crystal, symmetry, system, method, remark, result
cubic silver trifluoride, "Im-3, no. 204", "neutral interstitial O atom, 32-atom cell", PBEsol, -, density of states N(E) averaged over approximately EF ± 0.4 eV 0.323 states/eV per atom
tetragonal Ta3NbMo2, "P4/mmm, no. 123", -, PBEsol, -, density of states N(E) averaged over approximately EF ± 0.4 eV 0.972 states/eV per atom
orthorhombic ScHf2NiCu2Al3, "Amm2, no. 38", "neutral Al antisite on the Ni site, 36-atom cell", PBEsol, -, density of states N(E) averaged over approximately EF ± 0.4 eV 0.559 states/eV per atom
hexagonal Nb2CN, "P-6m2, no. 187", "neutral C antisite on the N site, 32-atom cell", PBEsol+D3(BJ)-ATM, -, density of states N(E) averaged over approximately EF ± 0.4 eV 0.401 states/eV per atom
tetragonal BaAgGaGe2, "I-4m2, no. 119", -, PBEsol, -, density of states N(E) averaged over approximately EF ± 0.4 eV 0.309 states/eV per atom
Pd8TeSe, C2, -, optPBE-vdW, -, density of states N(E) averaged over approximately EF ± 0.4 eV 0.751 states/eV per atom
Ti3Co2Pd2As4, Pm, "neutral Co vacancy (11-fold site), 33-atom cell", PBEsol, -, density of states N(E) averaged over approximately EF ± 0.4 eV 0.609 states/eV per atom
tetragonal VW2B2, "P4/mbm, no. 127", "neutral interstitial H atom, 30-atom cell", PBEsol, -, density of states N(E) averaged over approximately EF ± 0.4 eV 0.461 states/eV per atom
CuAl2-type iron digermanide, -, "substitutional Os impurity at the Fe site, 1 in 8", MGGAC, -, density of states N(E) averaged over approximately EF ± 0.4 eV 0.367 states/eV per atom; spin polarization around the Fermi energy -8.55 %; total magnetization of the cell 11.75 Bohr magnetons; maximum local spin moment 2.072 Bohr magnetons
ScZnVO4, Imma, "F substituting for O (next to 2 Sc, 1 V and 1 Zn), 1 in 16", PBEsol, doubtful: the cell isn't fully relaxed, density of states N(E) averaged over approximately EF ± 0.4 eV 0.288 states/eV per atom; spin polarization around the Fermi energy 87.43 %; total magnetization of the cell 8.963 Bohr magnetons; maximum local spin moment 1.690 Bohr magnetons
IrGe2, Fm-3m, -, rev-vdW-DF2, -, density of states N(E) averaged over approximately EF ± 0.4 eV 0.469 states/eV per atom
A15 V3Au, Pm-3n, "Co substituting for Au, 1 in 8", rev-vdW-DF2, -, density of states N(E) averaged over approximately EF ± 0.4 eV 1.405 states/eV per atom
Ca2Pt2In, C2/c, -, PBEsol, -, density of states N(E) averaged over approximately EF ± 0.4 eV 0.382 states/eV per atom; Hill shear modulus 31.90 GPa; E_Hill 84.12 GPa; Poisson's ratio νH in the Hill approximation 0.319; polycrystalline P-wave velocity 3.692 km/s; transverse sound velocity vt of the polycrystalline aggregate 1.905 km/s
TaSn2S4Se2, P1, "neutral Se vacancy (next to 1 Sn and 2 Ta), 36-atom cell", LDA, -, density of states N(E) averaged over approximately EF ± 0.4 eV 0.282 states/eV per atom
tetragonal Ba2MgAu4Zn3, "P-4m2, no. 115", -, HSE06, -, density of states N(E) averaged over approximately EF ± 0.4 eV 0.436 states/eV per atom
trigonal diiron silicide, "P-3m1, no. 164", "substitutional Sb impurity at the Si site, 25% Sb", PBEsol, -, density of states N(E) averaged over approximately EF ± 0.4 eV 0.750 states/eV per atom; spin polarization around the Fermi energy 17.45 %; total magnetization of the cell 9.113 Bohr magnetons; maximum local spin moment 2.564 Bohr magnetons
monoclinic Ga6S6TeSe2, "C2/m, no. 12", -, rev-vdW-DF2, -, density of states N(E) averaged over approximately EF ± 0.4 eV 0.231 states/eV per atom
monoclinic Ni3SiGe3, "Cm, no. 8", -, PBEsol, -, density of states N(E) averaged over approximately EF ± 0.4 eV 0.354 states/eV per atom; mixing energy relative to Ni3Si4 and Ni3Ge4 in the R-3m structure -0.968 meV/atom
tetragonal NbW3, "P4_2/mmc, no. 131", "substitutional Mn impurity at the Nb site, 1 in 8", r²SCAN+rVV10, -, density of states N(E) averaged over approximately EF ± 0.4 eV 0.577 states/eV per atom
Hf3Zn3N, Fd-3m, "Zr substituting for Hf, 1 in 12", WC, -, density of states N(E) averaged over approximately EF ± 0.4 eV 0.594 states/eV per atom
TiNbMo2Al12, I4/mmm, -, r²SCAN, -, density of states N(E) averaged over approximately EF ± 0.4 eV 0.334 states/eV per atom
tetragonal Ca2Au3InAl4, "P-4m2, no. 115", -, r²SCAN+SOC, -, density of states N(E) averaged over approximately EF ± 0.4 eV 0.378 states/eV per atom
rhombohedral Al4HfZr2C6, "R3m, no. 160", "substitutional In impurity at the Al site (site 2 of 4), 1 in 16", r²SCAN+SOC, -, density of states N(E) averaged over approximately EF ± 0.4 eV 0.132 states/eV per atom
monoclinic Zr5C4N, "C2/m, no. 12", "substitutional Ge impurity at the C site (site 2 of 2), 1 in 12", r²SCAN, -, density of states N(E) averaged over approximately EF ± 0.4 eV 0.187 states/eV per atom